Mg + P system (two neutral atoms in free space), ΔE = E_pair − ΣE_atom, lowest electronic state identified by scalar-relativistic LDA (remark: not checked against measurements) -> interatomic potential energy U(r) at r = 0.4 Å 867.5 eV, interatomic potential energy U(r) at r = 0.45 Å 667.9 eV, interatomic potential energy U(r) at r = 0.5 Å 516.1 eV, interatomic potential energy U(r) at r = 0.6 Å 291.7 eV, interatomic potential energy U(r) at r = 0.7 Å 170.9 eV, interatomic potential energy U(r) at r = 0.8 Å 105.5 eV
c-In2O3, S_O defect, charge +1, spin 1/2, about C1 symmetry, nucleus: In with 5 O at 2.08 to 2.34 Å and 1 S at 2.36 Å, 2.36 Å from the atom with the most spin by HSE06 (remark: this charge is never the stable one; the isotropic part lacks core polarization) -> isotropic part of the ¹¹⁵In hyperfine interaction -38.5 MHz, ¹¹⁵In anisotropic HF coupling A_aniso (A∥ = A_iso + 2A_aniso) 4.27 MHz
N + Pd system (two neutral atoms in free space), ΔE = E_pair − ΣE_atom, lowest electronic state identified by scalar-relativistic MP2 (remark: not checked against measurements) -> interatomic potential energy U(r) at r = 1.6 Å -1.308 eV
amorphous SiO2 surface with an OH density of 4.1 nm⁻², reaction O-H* + Ru(tmm)(CO)3 → O-Ru(CO)3(tmm·H)* (Ru(tmm)(CO)3 = tricarbonyl(trimethylenemethane)ruthenium) at a full inhibitor layer of butanoic acid (bound by nPrCOOH + OH* → C4H7O2* + H2O; 3.4 per nm²), less one molecule per cell,, 1.45 nm² supercell by optB88-vdW//r2SCAN+rVV10 (remark: not checked against measurements; an unconfirmed saddle; one patch of a glass that a learned potential made; the slab has a lower form) -> E_TS relative to the separated reactants 0.16 eV, energy barrier with respect to the adsorbed state 0.96 eV, ΔE_TS = E_TS(with inhibitor) − E_TS(without inhibitor), best site on each surface 0.26 eV
bare Ru(0001), O atom (bonded to 3 Ru of the surface) of the adsorbed product of the step OMe* → O* + CH3* (earlier: OMe is adsorbed alone), coverage 0.99 per nm² by r2SCAN ΔSCF on r2SCAN+rVV10 geometries (remark: the product may have lower forms) -> O 1s core-level binding energy (CLBE, Fermi-level reference, aligned to one measured peak) 530.34 eV
rutile MgF2, W_Mg defect by r2SCAN with HSE06 band edges (remark: a further charge may be stable; the carriers may be the host's own; a charge may not be stable) -> most positive stable charge 4 e
β-Si3N4(0001) with 6.0 NH2 and 6.0 NH per nm², reaction N-BCl2* + N2H4 → N-BCl(NHNH2)* + HCl (co-reactant's ligand exchange; following N-H* + BCl3 → N-BCl2* + HCl; the grafted B is bonded to one NH of the surface), 1.50 nm² cell by rev-vdW-DF2//r2SCAN+rVV10 (remark: not checked against measurements) -> pre-reaction adsorption energy, negative when bound -1.04 eV, reaction energy ΔE, separated reactants → separated products -0.28 eV, E(adsorbed products) − E(separated reactants), before desorption -0.65 eV, E_des of the gaseous product 0.37 eV
wurtzite AlN with 4.17% Sr and 4.17% Hf on the cation sublattice, fully relaxed, single Al44Sr2Hf2N48 SQS by LDA (remark: not checked against measurements) -> cell length a 3.144 Å, c-axis lattice parameter 4.989 Å
scission of surface-bound CH3C(CH2)O into surface-bound CH3CO and CH2 on Mo(110) by RPBE//rev-vdW-DF2 -> forward barrier E_a,fwd, referenced to the adsorbed reactant 0.62 eV
crystalline InGaZnO4 (R3m) at a substitutional Ge doping level of 1.4×10²¹/cm³ (Ga-site fraction 11.1%), layered Ga/Zn ordering, periodically repeated neutral impurities, r2SCAN lattice of the pure host crystal, spin-orbit coupling not included by LAK on r2SCAN geometries (remark: the same calculation in HSE06 missed its lab check) -> theoretical ΔE_g on doping (host-like band edges) -0.066 eV
(2×1)-reconstructed Si0.5Ge0.5(100) surface with one H bonded to each dimer atom and 3.3 HF per nm² added afterward, recoil ejection of SiF3 from the surface, outward momentum normal to the surface imparted to the entire SiF3 moiety, attached via 1 Si–Ge bond with its Si lying 1.40 Å beneath the topmost atom, 1.22 nm² simulation cell, 0 K by PBEsol on r2SCAN geometries (remark: not checked against measurements) -> single-point removal energy of neutral SiF3 with no geometry optimization 3.06 eV
N substituting for one Si atom at a depth of 4.5 Å in Mo/Si-terminated tetragonal MoSi2(110), nitrogen relaxes away from the ideal site by r2SCAN+rVV10 on rescaled rev-vdW-DF2 geometries (remark: the same calculation in rev-vdW-DF2 missed its lab check on pure metals) -> formation energy of substitutional N at the Si site relative to NH3(g) − 3/2 H2(g) and Si(s) 4.22 eV
initially bare NiSi(010), in the setting Pnma, whose b is the shortest axis, after adsorbing 7.1 Cl per nm², 1.13 nm² cell by r2SCAN+rVV10 (remark: a rebuilt layer, which a real surface needn't reach; the starting surface has a lower form) -> avg. Bader partial charge prior to modification, surface Ni binding 1 added Cl -0.41 e, Q_Bader (mean, after modification) of surface Ni bonded to 1 added Cl -0.24 e, pre-modification average Ni–Si back-bond distance (bonds that remain unbroken) at surface Ni sites that bind 1 added Cl 2.278 Å, mean bond distance from surface Ni carrying 1 added Cl to its back-bonded Si neighbours, intact bonds, after modification 2.267 Å
InGaZnO4 (indium gallium zinc oxide) [P2/m], Hf_In-V_In complex, ordered cation distribution, stable (not metastable) configuration for each charge state by HSE06 (remark: the supercell may bias an open shell's anisotropy; not checked against measurements) -> strain derivative of the defect formation energy, dE_f/dε, for biaxial tension in the (001) plane, q = -1, E_F at the VBM 26 meV/%, strain sensitivity of the charged-state formation energy at the VBM, q = -1, uniaxial tensile stress along [100], signed per unit tensile strain 22 meV/%
amorphous HfO2 with 6.7 OH per nm², acetylacetone (enol) adsorbed, 1.19 nm² cell, gas at 10 Pa by transition-state theory on HSE06-D3(BJ)//r2SCAN+rVV10 (remark: not checked against measurements; one patch of a glass that a learned potential made) -> common logarithm of the fraction of sites occupied by the intact molecule at equilibrium at 250 °C, disregarding reactions -0.9
amorphous-phase Ga2O3, O atom (bonded to 4 Ga; 2.34 Å from the defect) at an O vacancy (charge 0; the missing O was bonded to 3 Ga; nearest metals Ga at 1.3 Å, Ga at 1.7 Å, Ga at 2.4 Å, Ga at 3.3 Å and Ga at 3.7 Å) by r²SCAN (remark: such values missed their lab check; a learned potential made the glass) -> ¹⁷O C_Q -1.97 MHz, EFG asymmetry parameter η 0.47
nitrided SiO2/4H-SiC (polar faces), N atom (bonded to 3 Si at 1.72 to 1.73 Å; 1.0 Å into the amorphous SiO2 from the interface at the Si face (0001) of 4H-SiC) in a stack by r2SCAN ΔSCF on HSE06 geometries (remark: atoms' shifts narrowly missed their lab check; one small model of the interface) -> N 1s BE (vs. 4H-SiC VBM, calibrated to one measured line) 396.41 eV
HCl(ads) on clean Re(0001), coverage 0.95 per nm², reacted: split into Cl (on Re) and H (on Re), 1 Cl-H bond opened by r2SCAN+rVV10 (remark: this method missed its lab check; other products may be lower) -> ΔE_ads, reactive, from the gas phase (exothermic < 0) -2.67 eV
TiO2 anatase, +2% biaxially strained (112) film, C2/c structure, axes as in the parent anatase cell, a ≤ b, single-domain fixed-strain response at 0 K by LDA (remark: the same calculation in r2SCAN+rVV10 missed its lab check) -> ΔD/(ε_0 ΔE) normal to the film between E = ±1 MV/cm 43.7, electric-field-induced polarisation normal to the film plane at 1 MV/cm 3.78 μC/cm², capacitive energy density at 1 MV/cm (E ⊥ film plane) 1.89 J/cm³
gaseous WO2Cl, name: chlorodioxotungsten by ωB97X-D3(BJ) -> ZPE 0.193 eV
Pt2Si (platinum silicide) [I4/mmm], Si_Pt defect by r2SCAN + dilute-defect thermodynamics (remark: not checked against measurements) -> E_f,eff (low T, stoichiometric composition) 2.87 eV
the gas-phase dissociative ionization e⁻ + MoO2(NMe2) → MoO(NMe2) + O⁺ + 2 e⁻ by CCSD(T)//ωB97X-D3(BJ) (remark: not checked against measurements; a large triples correction) -> thermochemical onset at 0 K 20.27 eV
Sr-doped polar orthorhombic HfO2 (Pca2₁) with Sr on 6.25% of cation sites and charge-compensating vacancies on 3.12% of O sites, (001) film, -2% epitaxial strain, one Hf30Sr2O62 SQS supercell by r²SCAN (remark: not checked against measurements) -> cell length a 5.168 Å, cell length b 4.935 Å, c-axis lattice parameter 5.177 Å
the intermediate in the aqueous oxidation of the Si-H bond of SiH2F-H by HO2⁻, 3 further explicit waters, etchant at 1 mol/L, multistep oxidation; at this point: adduct by ωB97M-V/SMD//B3LYP-D4 -> bond order (Wiberg) of the Si–H linkage to the departing fragment 0.89, intrinsic atomic orbital (IAO) charge on the Si center 1.08 e, leaving H atom charge (IAO) -0.23 e, WBI of the newly formed Si–O bond 0.47
aqueous [Ru(C6H6O7)(H2O)4]⁺ ion, octahedral, doublet, ligand bound by 1 alcohol O and 1 carboxyl O, protonated at carboxyl O ×2; ligand, in any protonation state: citrate by B3LYP-D4/C-PCM with 12 explicit outer waters -> mean bond length from Ru to the ligand's alcohol O 1.947 Å, d_av(Ru–O_carboxyl) 2.063 Å, average Ru–O_w bond distance 2.083 Å, number of hydrogen bonds donated to outer-sphere water molecules 8, no. of H-bonds accepted from outer H₂O 4
ferroelectric orthorhombic ZrO2, Mn_i defect by HSE06 (remark: a lower state may be missing; less sure for a partly filled d or f shell; the host's gap may be too narrow; this method missed its lab check) -> (4+/3+) CTL above the VBM 2.00 eV, (4+/3+) CTL below the CBM 3.53 eV, (3+/2+) CTL above the VBM 2.56 eV, (3+/2+) CTL below the CBM 2.97 eV, (2+/+) CTL above the VBM 3.79 eV, (2+/+) CTL below the CBM 1.73 eV
the gas-phase reaction TiBr4 + SiH4 → TiHBr3 + SiH3Br by transition-state theory on ωB97M(2)//PBE0-D3(BJ) (remark: not checked against measurements) -> common logarithm of the pseudo-unimolecular rate constant in s⁻¹ at 200 °C with the co-reactant at 100 Pa -10.8, common logarithm of the pseudo-unimolecular rate constant in s⁻¹ at 300 °C with the co-reactant at 100 Pa -8.3, common logarithm of the pseudo-unimolecular rate constant in s⁻¹ at 400 °C with the co-reactant at 100 Pa -6.5
Cl⁺ elimination from MoO2Cl⁺ in vacuum to yield MoO2 by ωB97M-V//ωB97X-D3(BJ) (remark: not checked against measurements) -> dissociation energy D_0 8.09 eV
amorphous Al2O3 surface with an OH density of 7.2 nm⁻², inhibitor layer of (diethylamino)trimethylsilane (bound by SiMe3(NEt2) + H* → SiC3H9* + C4H11N), 1.11 nm² supercell by optB88-vdW//r2SCAN+rVV10 (remark: r2SCAN+rVV10 missed its lab check on layers' densities and losses; one patch of a glass that a learned potential made; the slab has a lower form; this layer may not form) -> reaction energy per added molecule from 0 to 0.9 per nm² -1.17 eV, reaction energy per added molecule from 0.9 to 1.8 per nm² -1.21 eV, reaction energy per added molecule from 1.8 to 2.7 per nm² -1.09 eV, reaction energy per added molecule from 2.7 to 3.6 per nm² -0.40 eV
AlSb (aluminum antimonide), As_Sb defect, with 1 × 10²⁰ cm⁻³ of charge-neutral defects by r2SCAN + T-matrix and Boltzmann transport (remark: this method missed its lab check) -> lattice thermal conductivity at 300 K with a boundary scattering length of 20 nm 5.24 W m-1 K-1, lattice thermal conductivity at 300 K with a boundary scattering length of 100 nm 12.2 W m-1 K-1, lattice thermal conductivity at 300 K with a boundary scattering length of 1000 nm 24.8 W m-1 K-1
reaction of SiHF(SiH3)2 with H2O in water to give HF and SiH(OH)(SiH3)2, pure water as a continuum only, non-dissociated solutes at 1 mol/L by ωB97M-V/SMD//B3LYP-D4 (remark: checked against only a few measurements; the continuum hydrates HF too weakly) -> ΔG_rxn at 25 °C 32.0 kJ/mol, electronic energy of reaction 40.6 kJ/mol
aqueous-phase oxidation of the germanium–hydrogen bond of Ge(GeH3)3-H, a cluster representing germanium, by peroxyacetic acid, concerted oxidation with 3 additional explicit waters, etchant concentration 1 mol L⁻¹ by PBE0-D3(BJ)/SMD//B3LYP-D4 (remark: this method missed its lab check) -> ΔG of the reactant complex vs. separated reactants (25 °C) 18.5 kJ/mol, Gibbs free energy of the transition state (Ge–O and H–O formation, Ge–H and O–O cleavage) relative to the separated reactants at 25 °C 89.2 kJ/mol, Gibbs energy ΔG of the post-reactive complex relative to the reactants at infinite separation (25 °C) -340.1 kJ/mol